Calculated properties

Within ωB97X-D3(BJ), gaseous MoCl(CO)⁺ (quintet, cation of: carbonylchloromolybdenum) is found to have an interatomic distance d(Mo-Cl) of 2.209 angstrom, an interatomic distance d(Mo-C) of 2.144 angstrom and a ∠C–Mo–Cl of 97 °.
non-polar orthorhombic (Pbcn) Hf0.5Zr0.5O2 with Ge on 3.12% of the cation sites and uncompensated vacancies on 1.56% of the O sites (stress-free, one quasi-random Zr16Hf15GeO63 cell) was studied in r²SCAN+rVV10, where its average Bader charge of Ge equals 1.39 e, its average Bader charge of Hf equals 2.73 e, its average Bader charge of Zr equals 2.70 e and its average Bader charge of O equals -1.36 e.
The reaction Ru(tmm)(CO)3 → Ru(tmm)(CO)2* + CO (Ru(tmm)(CO)3 = tricarbonyl(trimethylenemethane)ruthenium) at a full inhibitor layer of butyl(dimethylamino)dimethylsilane (bound by SiMe2(nBu)(NMe2) + H* → SiC6H15* + C2H7N; 0.7 per nm²) on methyl-functionalized amorphous SiO2 (model of SiOCH) with 2.8 Si-CH3/nm² and 1.4 OH/nm² (1.45 nm² cell, gas at 10 Pa) was studied in transition-state theory on rev-vdW-DF2//r²SCAN+rVV10 (remark: not checked against measurements; one patch of a glass that a learned potential made; the slab may have a lower form; with estimated vibrations), where its Ea,des of the gaseous product at 250 °C (Arrhenius) equals 0.15 eV and its log10 of the desorption rate constant of the gaseous product in s⁻¹ at 250 °C equals 12.5.
Within PBE0-D3(BJ)//ωB97X-D3(BJ), the gas-phase dissociative ionization e⁻ + Mo(O)Et → MoEt + O⁺ + 2 e⁻ (remark: not checked against measurements) is found to have a thermochemical threshold at 0 K of 19.69 eV.
Within rev-vdW-DF2//r²SCAN+rVV10, the reaction [C2H5O]* + HfCl4 → Cl* + [C2H5O]HfCl3 at a full inhibitor layer of ethanol (bound by EtOH → C2H5O* + ½ H2; 5.9 per nm²) on Mo(110) (clean surface) (1.54 nm² cell) (remark: not checked against measurements; the top may be a constrained point on the way into the layer) is found to have an energy of the transition state with respect to the separated reactants of 0.58 eV.
Within CCSD(T)//ωB97X-D3(BJ), gaseous Mo(NH2) (name: amidomolybdenum) (remark: not checked against measurements) is found to have an anion vertical electron detachment energy (VEDE) of 0.69 eV.
Interstitial H (charge 0; as H on metal; nearest metals Zn at 1.7 Å, Zn at 1.7 Å, Zn at 2.6 Å, Zn at 2.8 Å and Zn at 3.1 Å) in amorphous In-Ga-Zn oxide (In:Ga:Zn = 2:1:3) was studied in HSE06 on r²SCAN geometries (remark: not checked against measurements; a learned potential made the glass; this form is never the stable one in HSE06), where its standard deviation of the full EPR spectrum due to In, Ga and H hyperfine splittings equals 10.7 mT, its standard deviation of the complete electron paramagnetic resonance line shape from hyperfine coupling to all indium, gallium and hydrogen nuclei but the single largest contributor equals 4.5 mT and its spin PR (fraction of the ~160-atom supercell) equals 0.062.
the reaction between adsorbed cyclo[C(C(CH2)(CH3))CHCHC(CH2)CHCH] and adsorbed O that yields adsorbed cyclo[C(C(CH)(CH3))CHCHC(CH2)CHCH] and OH on Ru(0001) was studied in rev-vdW-DF2 (remark: this method missed its lab check), where its Ea relative to separately adsorbed reactants equals 1.55 eV.
Within r²SCAN+rVV10, F-terminated bixbyite In2O3(111) (3.4 F nm⁻²) (1.78 nm² cell) is found to have a HOMO level of the slab relative to vacuum of -7.25 eV and a LUMO energy of the slab with respect to the vacuum level of -5.26 eV.
single Sn atom on unsupported graphene with a six-carbon hole (one ring) functionalized with F, one per rim atom on all 6 rim atoms was studied in HSE06+rVV10 on r²SCAN+rVV10 geometries (remark: not checked against measurements; a trap on the path costs more to leave; the highest hop lies on one face, not in the crossing), where its penetration barrier through the sheet from the landing site equals 0.81 eV.
Within r²SCAN, an O atom (bonded to 2 In and 1 Zn; 3.68 Å from the defect) at interstitial H (charge +1; as a hydroxyl; nearest metals Zn at 2.4 Å, Zn at 2.5 Å, In at 2.6 Å, In at 2.7 Å and In at 2.9 Å) in amorphous In-Zn-O with In:Zn = 2:1 (remark: such values missed their lab check; a learned potential made the glass) is found to have an electric quadrupole coupling constant C_Q of the O-17 nucleus of 4.74 MHz and an electric field gradient asymmetry parameter of 0.85.
Within r²SCAN, an O atom (bonded to 1 In and 2 Ga; 3.34 Å from the defect) at an O vacancy holding one H (charge -1; as H on metal; the missing O was bonded to 1 In, 1 Ga and 2 Zn; nearest metals Zn at 1.9 Å, Zn at 1.9 Å, In at 2.5 Å, Ga at 2.9 Å and In at 3.4 Å) in non-crystalline In–Ga–Zn oxide with [In]:[Ga]:[Zn] = 1:1:2 (remark: not checked against measurements; a learned potential made the glass; it may ionize in a larger cell; metals trap two of the electrons, and in HSE06 such forms are almost never as stable as charge +1; includes a lasting rearrangement of the glass; without the cell's charged background, about 0.2 eV higher per unit of positive charge; with the core hole its sign may differ) is found to have an O 1s XPS binding energy shift (initial-state approximation) referenced to the mean of all O sites in the defect-free film of -0.06 eV and a change in the atom's initial-state O 1s binding energy on introducing the defect of 0.35 eV.
a 4-layer stack of H-MoTe2 in AbA BcB CaC AbA stacking (sites lettered from the bottom, anions in capitals) was studied in rev-vdW-DF2 with spin-orbit coupling (remark: not checked against measurements), where its theoretical band gap equals 0.73 eV.
Within HSE, a Ni_Si center in diamond cubic Si (charge -2, spin 1, about C3v symmetry, nucleus: Si with 1 Ni at 2.26 Å and 3 Si at 2.35 to 2.37 Å, 2.26 Å from the atom with the most spin, mean of 3 alike) (remark: the isotropic part lacks core polarization) is found to have an isotropic part of the ²⁹Si hyperfine tensor of -68.5 MHz and a silicon-29 dipolar hyperfine coupling constant (A∥ − A_iso)/2 of -5.14 MHz.
F2 on the bare surface of amorphous InGaZnO4 (coverage 0.86 per nm², intact) was studied in RPBE-D3//r²SCAN+rVV10 (remark: not checked against measurements; one small patch, and a learned potential made the glass; at best metastable, as a reacted form is lower in r2SCAN+rVV10), where its adsorption energy, negative when adsorption is favourable equals -0.05 eV.
Within one-shot HSE06 on r²SCAN+rVV10 orbitals and geometries, a free-standing (100) film of 6 cation layers cut from β (C2/m) Ga2O3 (indexed on a 12.2 × 3.0 × 5.8 Å cell, 2×1 cell, with 1 H2O taken up on each face per 35 Å² cell) (remark: not checked against measurements; sensitive to the arrangement of H) is found to have an ionization potential change ΔI compared with the bare slab (bulk valence band top to vacuum level, both faces averaged) of -0.78 eV.
A C atom (bonded to 3 H and C; the highest in binding energy of 3 such) of gaseous di-sec-butylamine (HNsBu2) (isolated molecule) was studied in HSE06 ΔSCF on r²SCAN+rVV10 geometries, where its C 1s core-electron binding energy (CEBE) relative to vacuum after calibration to a single measured line equals 290.53 eV and its ΔEB(C 1s) relative to C bound to 4 H in CH4(g) equals -0.31 eV.
Within DFT-LDA, N-substituted o-ZrO2 (Pca2₁, polar) with N on 3.12% of anion sites and compensating vacancies on 1.56% of O sites ((111) film at 0% biaxial strain, Zr32O61N2 cell, single domain, axis 1 the long one and 3 along the polarization as counted from fluorite) (remark: not checked against measurements) is found to have a d33,f along the film normal of -1.29 pm/V.
Within RPBE ΔSCF on r²SCAN+rVV10 geometries, an O atom (bonded to O, and to Rh of the surface) of intact adsorbed O2 on bare Rh(111) slab (coverage 1.01 per nm²) (remark: not checked against measurements) is found to have an EB(O 1s) + Φ(adsorbate-free surface) − EB(O 1s of O bonded to 2 H in gas-phase H2O) of -4.40 eV.
Within rev-vdW-DF2, the band of the antisymmetric Mo-O stretch of O bonded to Hf and Mo (mixed with the bend of OH bonded to two Hf; 3 modes per cell) at the reacting site after the step O-H* + MoO2Cl2 → O-MoO2Cl* + HCl on hydroxylated monoclinic HfO2(-111), with 2.3 terminal OH and 2.3 bridging OH per nm² (1.3 nm² cell) (remark: the product may have lower forms) is found to have an avg. bond length (stretching bonds) of 1.783 angstrom.
Within ωB97M-V//ωB97X-D3(BJ), gaseous TeI4 (name: tellurium tetraiodide) is found to have an I 5p weight in the hole orbital created by vertical ionization of 87 %, a Te 5s weight in the hole orbital created by vertical ionization of 6 %, a Te 5p weight in the hole orbital created by vertical ionization of 5 % and an rms radius of the orbital vacated by ionization without geometry relaxation of 3.0 angstrom.
NH2 on S's site in free-standing monolayer 2H-WS2 was studied in HSE (remark: a lower bound, as the guest's own compounds aren't counted; not checked against measurements), where its E_form (neutral), W-rich, N from N2(g) and H from H2(g) equals 0.39 eV and its E_form (neutral), S-rich, N from N2(g) and H from H2(g) equals 1.76 eV.
Within PBE0-D3(BJ)//ωB97X-D3(BJ), the gas-phase abstraction Al(CH3CH(CH3)O)(CH3)2 + OH → Al(CH3CH(CH2)O)(CH3)2 + H2O (remark: the same calculation in ωB97M-V missed its lab check on activation energies; the saddle lies below the separated products) is found to have an activation enthalpy at 298 K relative to the separated reactants on the doublet surface of -98.5 kJ/mol.
Within DFT-LDA, anatase TiO2 with 2 Ce for Ti in 8 formula units (one quasi-random cell, stress-free, space group P-1, the ideal anatase cell's axes a ≤ b, single domain at 0 K and fixed strain) (remark: the same calculation in r2SCAN+rVV10 missed its lab check; the anatase cell is partly reconstructed) is found to have an effective dielectric constant along the b axis over a ±1 MV/cm field range of 62.0, a field-induced polarization along b at 1 MV/cm of 5.40 μC/cm² and an energy-storage density W at E = 1 MV/cm (E ∥ b) of 2.66 J/cm³.